With HSE06, we obtain for TaRuSe4 [Pmn21] a calculated band gap of 0.0 eV.
With HSE06, we obtain for Rb2PbUO6 [Fm-3m] a calculated band gap of 2.9 eV.